Computed values

| Formula | Symmetry | Case | Theory | Remark | Result |
|---|---|---|---|---|---|
| Sb3Se4Br | C2/m, #12 | - | HSE06@PBE | - | calculated band-gap energy 1.23 eV |
| ZrSnSe4 | - | 2D slab, strained -1.5% along both in-plane axes | r²SCAN | - | average nearest-neighbor distance 2.684 Å; out-of-plane distance between the outermost atoms 3.200 Å; shortest Zr–neighbor distance in the first coordination shell 2.683 Å; largest Zr–ligand distance in the first coordination shell 2.733 Å |
| Sc3MoN | Pm-3m | - | PET-OMat-S (machine-learned potential) | without LO-TO splitting | highest phonon wavenumber at q = 0 (without LO–TO splitting) 435 cm-1 |
| WTaS2Se2 | Pm, #6 | - | GGA-PBEsol | - | average DOS within approximately ±0.4 eV of the Fermi level 0.411 states/eV per atom |
| WVS4 | P-6m2, #187 | - | HSE | - | net spin moment 0.17 μ_B/atom |
| FeTe | - | sheet | GGA-PBEsol | - | maximum local spin moment 2.304 μ_B |
| RbAg7Co2O6 | C2/m, #12 | - | r²SCAN | - | net spin moment 0.00 μ_B/atom |
| Mg3SeTe2 | P3m1, #156 | - | GGA-PBEsol | - | density 3.652 g/cm3; average nearest-neighbor distance 2.683 Å; cell length a 4.450 Å; lattice parameter c 21.59 Å; average distance from the Mg site to its 4 nearest neighbors 2.720 Å |